* free pair of neutral boron and phosphorus atoms, lowest electronic state found, spin-unrestricted: scalar-relativistic CCSD(T) (remark: unlike r2SCAN's) difference between the numbers of majority- and minority-spin electrons at 0.07 Å 0.00
* free pair of neutral cadmium and lutetium atoms, lowest electronic state found, spin-unrestricted: scalar-relativistic LDA (remark: unlike r2SCAN's) difference between the numbers of majority- and minority-spin electrons at 2 Å 1